DFT results

Crystal, Space group, Functional, Remark, Result
TiTeSe, "P3m1, #156", optB86b-vdW, -, average volume per atom 24.7 Å^3/atom
K2NaTlV2O6F2, "P-3m1, #164", DFT (r2SCAN), -, magnetic moment per atom 0.00 μ_B/atom
"tantalum-doped WS2 containing 25 mol% MoS2, with a dopant concentration of 10^20.62 cm⁻³, after growth in 10^−4 bar of hydrogen at 1100 °C and anion share 1 followed by annealing at 675 °C", -, r²SCAN, "hydrogen from H2 or its compound with the anion, whichever gives it the lower chemical potential", log10 p (cm^-3) 20.62; thermodynamic supersaturation 0.00744 eV
BiZr2F11, "Ibam, #72", DFT (r2SCAN), -, hole self-trapping energy 1.30 eV; self-trapped hole (STH) level above E_v 4.13 eV